{"formula": "the gas-phase dissociative electron attachment e⁻ + MoO2(OH)2 → MoO(OH)2 + O⁻", "xc": "B2GP-PLYP-D3(BJ)//ωB97X-D3(BJ)", "remark": "not checked against measurements; a ground state's spin is unsure", "thermochemical threshold at 0 K [eV]": 5.44}
{"formula": "the gas-phase ion-pair formation e⁻ + AsMe2(SMe) → AsMe(SMe)⁺ + CH3⁻ + e⁻", "xc": "CCSD(T)//ωB97X-D3(BJ)", "remark": "not checked against measurements", "thermochemical threshold at 0 K [eV]": 9.64}
{"formula": "the gas-phase dissociative electron attachment e⁻ + MoOBr → MoO + Br⁻", "xc": "r2SCAN-D4//ωB97X-D3(BJ)", "remark": "not checked against measurements", "thermochemical threshold at 0 K [eV]": 0.79}
{"formula": "gas-phase dissociative ionization e⁻ + MoCpBr → MoCp⁺ + Br + 2 e⁻", "xc": "CCSD(T)//ωB97X-D3(BJ)", "remark": "not checked against measurements", "thermochemical threshold at 0 K [eV]": 10.56}